rev-vdW-DF2 predicts that the reaction 16/3 RuAl(s) + Ru(Me-amd)2(CO)2(g) → 2/3 Al2O3(s) + 4 AlN(s) + 19/3 Ru(s) + 11/2 C(s) + 9/2 CH4(g) (Me-amd: N,N'-dimethylacetamidinate) (remark: this method missed its lab check, putting depositions too far uphill) has an electronic reaction energy of -15.93 eV, a reaction free energy with each gas at 1 bar (200 °C) of -17.17 eV, a reaction free energy with each gas at 1 bar (300 °C) of -17.35 eV and a reaction free energy with each gas at 1 bar (400 °C) of -17.51 eV.
binary-encounter-Bethe (BEB) theory on Hartree-Fock orbitals with an ωB97M-V threshold gives gaseous WF5(NHtBu) (name: (tert-butylamido)pentafluorotungsten) (remark: not checked against measurements; Hartree-Fock's electronic state may differ from DFT's) a total electron-impact ionization cross section at 12 eV of 0.158 Å², a total electron-impact ionization cross section at 15 eV of 0.620 Å², a total electron-impact ionization cross section at 20 eV of 3.19 Å², a total electron-impact ionization cross section at 30 eV of 9.35 Å², a total electron-impact ionization cross section at 50 eV of 15.8 Å² and a total electron-impact ionization cross section at 70 eV of 18.2 Å².